First-principles data

| Formula | Space group | System | Theory | Remark | Result | expt. |
|---|---|---|---|---|---|---|
| KTaO3 | R-3 | (11-20) surface, 8.1 Å film | rev-vdW-DF2 | - | ionization energy 6.58 eV | - |
| HgSnS2(010) surface | P-1 | 10.4 Å thick film | r2SCAN+SOC | doubtful: it includes the strain energy of another functional's geometry | surface energy 0.43 J/m² | - |
| La2MgGeO6 | R-3 | Ag(Mg), 1-in-4 replacement | DFT-PBEsol | - | substitution energy 7.11 eV | - |
| tetragonal perovskite HfSrO3 | - | - | CAM-B3LYP | - | theoretical widest gap near the Fermi level 8.928 eV; theoretical gap between filled and empty levels 8.928 eV | HfSrO3 (cubic perovskite, Pm-3m): band gap = 6.1 eV |
| ordered LaIn0.25Ga0.75(11-20) surface | R-3m | 10.6 Å thick film | HSE12s | doubtful: the cells may differ in a second way, such as a distortion that only some of them made, so their differences needn't come from the stated change | work function 2.88 eV | - |
| Ru2WNbTa2(100) surface | Cmmm | 6.7 Å thick film | WC | - | work function 4.36 eV | - |
| Ag3PdSc4 | P4/mmm | neutral V(Sc) (8-fold site), 32 atoms per supercell | DFT-HSE06 | - | density of states within about 0.4 eV of the Fermi level 0.605 states/eV per atom | - |
| Ga3In3N5As | Cm | S(N) (site 4 of 5), 1-in-15 replacement | DFT-r2SCAN | - | substitution energy -1.25 eV | - |
| La2Rh2In | P4/mbm | - | HSE12 | doubtful | density of states within about 0.2 eV of the Fermi level 0.392 states/eV per atom | - |
| KTlCl2 | R3m | (11-20) surface, 4.3 Å film | DFT-HSE06 | - | surface energy 0.13 J/m² | - |
| ZnTi4N2 | Cmcm | neutral V(N), 42 atoms per supercell | DFT-HSE06 | - | density of states within about 0.4 eV of the Fermi level 0.355 states/eV per atom | - |
| CdPb4S5(100) surface | Immm | 4.1 Å thick film | HISS | doubtful: the cells may differ in a second way, such as a distortion that only some of them made, so their differences needn't come from the stated change | theoretical band gap 2.71 eV | - |
| InLiP2O7 | P2_1 | neutral Li(i), 44 atoms per supercell | r2SCAN+rVV10 | - | net spin moment of the cell 1 μB; largest spin moment on one atom 0.251 μB | - |
| Rh8ZrSb2(001) surface | Immm | 12.1 Å thick film | r2SCAN+SOC | - | work function 4.81 eV | - |
| ZnPtIrMg | F-43m | neutral N(i), 32 atoms per supercell | DFT-r2SCAN | - | largest shift of a host atom 0.333 Å | - |
| GeTe | - | free-standing 2D crystal | HISS | doubtful | electron affinity 3.40 eV | - |
| SnInAuZr | Pmmm | - | DFT-HSE06 | - | density of states within about 0.4 eV of the Fermi level 0.340 states/eV per atom | - |
| Ca4IrPt | C2/c | (001) surface, 10.5 Å film | DFT-PBEsol | - | work function 2.80 eV | - |
| TiZr2S6 | C2/m | free-standing 2D crystal, layer number N = 1 | rVV10 | - | ionization energy 6.40 eV | - |
| AlMn2Ti | P4/mmm | neutral V(Al), 32 atoms per supercell | PBEsol+DMFT | - | largest lasting moment of a d shell in the paramagnet 2.051 μB; largest instantaneous moment of a d shell 2.706 μB | - |
| cotunnite HfO2 | Pnma | In(Hf), 1-in-8 replacement | DFT-r2SCAN | - | lattice constant a 5.577 Å; lattice constant b 3.335 Å; lattice constant c 6.480 Å; mean distance from the doped site to its 9 nearest neighbours 2.356 Å; change in volume per atom 1.394 % | - |
| SrAgCrTe3 | P21/m | - | DFT-r2SCAN | - | volume 28.0 Å³ per atom | - |
| AlGaMgO4 | Imma | - | DD-RSH-CAM | - | theoretical band gap 7.58 eV | - |
| Sn2Ge3Si7 | Pm | neutral Ge-on-Si antisite (site 4 of 7), 24-atom cell | DFT-r2SCAN | - | mean outward shift of the defect site's first shell of neighbours 0.036 Å; largest shift of a host atom 0.040 Å | - |
| PtNa2S2 | Cmc2_1 | Cl(S) (7-fold site), 1-in-12 replacement | r2SCAN+rVV10 | - | net spin moment of the cell 1 μB; largest spin moment on one atom 0.239 μB | - |
| ordered In0.5Al0.5P0.5Sb0.5(001) surface | P2_1/m | 9.7 Å thick film | DFT-r2SCAN | - | density of states within about 0.2 eV of the Fermi level 0.389 states/eV per atom | - |
| BiScS2 | - | (010)-oriented slab, ~7 Å slab cut parallel to the {11-20} planes of the hexagonal parent structure | v2-sregTM | doubtful: so small a gap may close between the k-points | theoretical band gap 0.06 eV | - |
| Ni2PdSi2 | P4/mbm | - | WC | doubtful: it includes the strain energy of another functional's geometry | formation energy -0.57 eV per atom | - |
| CsTaSBr4 | C2 | (100) surface, 16.9 Å film | DFT-HSE06 | doubtful: it includes the strain energy of another functional's geometry | surface energy 0.00 J/m² | - |
| Ni3CoFe | Cm | - | DFT-PBEsol | - | formation energy -0.03 eV per atom | - |
| Mn3Co | Fm-3m | - | DFT-HSE06 | - | magnetic moment 3.28 μB per atom | - |
| VCuAl | I4mm | neutral V vacancy, 27-atom cell | DFT-PBEsol | - | density of states within about 0.4 eV of the Fermi level 0.536 states/eV per atom | - |